Simulation summary

Calculations on [VOF(OH)$_{2}$(H$_{2}$O)]- in aqueous media (distorted trigonal bipyramidal, doublet) with B3LYP-D4/C-PCM with no outer waters yield a r(V–F) of 1.897 Å, a V–oxo bond length of 1.626 Å, a V–OH bond length of 1.899 Å and a vanadium–water bond length of 2.149 Å.